Task: estimate the r²SCAN+SOC result for Zn₅SnSi [No. 123].
Answer: ΔEf 0.2 eV/atom

Task: estimate the PET-MAD-S 1.6 (machine-learned potential) result for NbWMo₄ [No. 156].
Answer: ΔEf 0.0 eV/atom

Task: estimate the RPA@r²SCAN result for TlAlS₂ [No. 119].
Answer: ΔEf -1.1 eV/atom

Task: estimate the HSE06 result for AlVO₄ [No. 216].
Answer: ΔEf -2.8 eV/atom